A (101) film of Fe6Co2N (about 8 Å thick (on the ordered crystal's own axes), with Ni for the outermost Co) was studied in HSE06 hybrid DFT, where its net magnetic moment μ equals 2.32 μ_B/atom.
Within DFT (PBEsol), the (110) surface of CrMnCoSi in F-43m (5.9 Å film) (remark: doubtful) is found to have a net magnetic moment μ of 0.30 μ_B/atom.
Within DFT-LDA, MnNiS4 in C2/m is found to have a net magnetic moment μ of 0.41 μ_B/atom.
Within DFT-LDA, a (111) surface slab of Y2FeGa6 (about 15 Å thick (on the ordered crystal's own axes)) is found to have a net magnetic moment μ of 0.19 μ_B/atom.
a (010)-oriented M-type GdTaO4 surface in C2/c, No. 15 (11.0 Å film) was studied in DFT (PBEsol), where its net magnetic moment μ equals 1.17 μ_B/atom.
a (110)-oriented MnPd4Al5 surface in P4/mmm, No. 123 (8.5 Å film) was studied in HSE06 hybrid DFT, where its net magnetic moment μ equals 0.36 μ_B/atom.
Within r2SCAN meta-GGA, CoNi2 in C2/c, No. 15 is found to have a net magnetic moment μ of 1.10 μ_B/atom.
The (11-20) surface of RbErO2 in R-3m (3.4 Å film) was studied in r2SCAN+SOC, where its net magnetic moment μ equals 0.74 μ_B/atom.
Within PBEsol+SOC, a (11-20)-oriented CoPtNiAl surface in R3m, No. 160 (4.0 Å film) is found to have a net magnetic moment μ of 0.53 μ_B/atom.
Within HISS, a (100)-oriented Fe8Co2Si surface in C2/m, No. 12 (13.7 Å film) is found to have a net magnetic moment μ of 2.42 μ_B/atom.
Ca2LaFe3O9 in P-3m1, No. 164 was studied in r2SCAN meta-GGA, where its net magnetic moment μ equals 0.78 μ_B/atom.
a (001)-oriented Ru2Co3 surface in Immm, No. 71 (12.6 Å film) was studied in HISS, where its net magnetic moment μ equals 1.88 μ_B/atom.
Fe2Co2Al in R-3m, No. 166 was studied in DFT (PBEsol), where its net magnetic moment μ equals 1.48 μ_B/atom.
A nanosheet of VPt4S3Se7 in Cm, No. 8 (2 layers) was studied in mBEEF, where its net magnetic moment μ equals 0.07 μ_B/atom.
Within HSE06 hybrid DFT, TlMnAsI6 in P312, No. 149 is found to have a net magnetic moment μ of 0.56 μ_B/atom.
The (001) surface of CrNi4 in I4/m (5.2 Å film) was studied in v2-sregTM, where its net magnetic moment μ equals 0.84 μ_B/atom.